Computed values

Compound  System  Functional  Remark  Relaxed depth of the Ar that stays (below the host's highest atom, negative above it) [Å]  Distance from the Ar that stays to the nearest O atom (after relaxing) [Å]  Number of the slab's bonds left broken (between the atoms that remain, after relaxing)  Number of new bonds in the slab (between the atoms that remain, after relaxing)
bare (-111)-oriented monoclinic HfO2 surface  one impact of a neutral 50 eV Ar atom, incident along the normal, aimed at a point 0.1 Å from the middle of the widest gap between the top atoms, on a line that passes 0.30 Å from O 2.0 Å below the top and 1.78 Å from Hf 1.5 Å below the top, slab at 0 K  r2SCAN molecular dynamics  not checked against measurements; one trajectory, not a mean  2.5  2.51  10  8